Q: What does r2SCAN+rVV10 give for a neutral Sc atom on In's site in unpassivated clean InN(10-10) surface (1.61 nm² slab cell)?
A: The mean Sc–host bond length with Sc in the top atomic layer is 2.03 Å, the ⟨d(Sc–host)⟩ for Sc in atomic layer 2 is 2.09 Å, the mean Sc–host bond length d_avg at a site in the third atomic layer is 2.10 Å, the mean length of the Sc atom's bonds to the host in the fourth atomic layer is 2.10 Å and the average bond length between a Sc atom in the sixth atomic layer and its host neighbors is 2.10 Å.